Simulation summary

DD-PBE0 on HSE06 geometries predicts that Os on Ga's site in wurtzite GaN in P63mc (charge +2, spin 1/2, about Cs symmetry, nucleus: Ga with 4 N at 1.91 to 2.05 Å, 3.21 Å from the atom with the most spin, mean of 2 alike) (remark: the isotropic part lacks core polarization) has an isotropic ⁶⁹Ga hyperfine coupling a of 44.6 MHz and an axial ⁶⁹Ga hyperfine coupling b (A∥ = a + 2b) of 6.44 MHz.